r2SCAN+rVV10 on rev-vdW-DF2 geometries run on clean Cu(111), ordered monolayer of the thiol C11H22S (R-SH → RS* + ½ H2, R = undec-10-enyl), coverage 4.55 molecules nm⁻², 1 per surface cell (remark: this kind of calculation missed its lab check; without the metal adatoms that real thiolates bind; such changes were mostly too negative) finished: change in work function on coating = -0.78 eV